{"formula": "ordered K0.4Li0.6Br", "sg": "No. 12", "xc": "HSE", "shortest interatomic distance [Å]": 2.499}
{"formula": "TlCuTiTe3", "sg": "P21/m", "xc": "r²SCAN", "shortest interatomic distance [Å]": 2.582}
{"formula": "BaN3Cl", "sg": "No. 11", "xc": "HSE", "shortest interatomic distance [Å]": 1.157}
{"formula": "CuBiO2", "sg": "C2/m", "xc": "HSE", "shortest interatomic distance [Å]": 1.818}
{"formula": "FeCo2", "sg": "No. 12", "xc": "GGA-PBEsol", "shortest interatomic distance [Å]": 2.379}
{"formula": "In2GaP2As", "sg": "No. 8", "xc": "HSE", "shortest interatomic distance [Å]": 2.367}
{"formula": "LaNiO3", "sg": "C2/c", "xc": "GGA-PBEsol", "shortest interatomic distance [Å]": 1.909}
{"formula": "HfZr2TiN4", "sg": "No. 12", "xc": "r²SCAN", "shortest interatomic distance [Å]": 2.199}
{"formula": "Zr3Ta2C5", "sg": "C2/m", "xc": "r²SCAN", "shortest interatomic distance [Å]": 2.250}
{"formula": "V2Au", "sg": "No. 12", "xc": "r²SCAN", "shortest interatomic distance [Å]": 2.472}
{"formula": "ordered Hf0.5Ti0.5Ge2", "sg": "No. 12", "xc": "GGA-PBEsol", "shortest interatomic distance [Å]": 2.745}
{"formula": "In2Al", "sg": "No. 15", "xc": "r²SCAN", "shortest interatomic distance [Å]": 2.830}
{"formula": "Li2UTe3", "sg": "C2/m", "xc": "GGA-PBEsol", "shortest interatomic distance [Å]": 2.944}
{"formula": "Ga4AlP3Sb2", "sg": "No. 8", "xc": "HSE", "shortest interatomic distance [Å]": 2.356}
{"formula": "Pd3AgTe", "sg": "No. 11", "xc": "r²SCAN", "shortest interatomic distance [Å]": 2.697}
{"formula": "SrAgTaS4", "sg": "No. 11", "xc": "r²SCAN", "shortest interatomic distance [Å]": 2.274}
{"formula": "Sc4N2Se3", "sg": "No. 12", "xc": "HSE", "shortest interatomic distance [Å]": 1.984}
{"formula": "HgZn3SSe3", "sg": "Cm", "xc": "HSE", "shortest interatomic distance [Å]": 2.356}
{"formula": "Sr3Rh4Zn2", "sg": "C2/m", "xc": "r²SCAN", "shortest interatomic distance [Å]": 2.530}
{"formula": "RbAuSeS2", "sg": "No. 15", "xc": "r²SCAN", "shortest interatomic distance [Å]": 2.251}
{"formula": "Sc4GeO8", "sg": "No. 12", "xc": "HSE", "shortest interatomic distance [Å]": 1.874}
{"formula": "Sr3Pt4Ge2", "sg": "No. 12", "xc": "r²SCAN", "shortest interatomic distance [Å]": 2.447}
{"formula": "Pd2Ni", "sg": "C2/m", "xc": "GGA-PBEsol", "shortest interatomic distance [Å]": 2.444}
{"formula": "Fe2Pt2Ni5", "sg": "No. 12", "xc": "r²SCAN", "shortest interatomic distance [Å]": 2.457}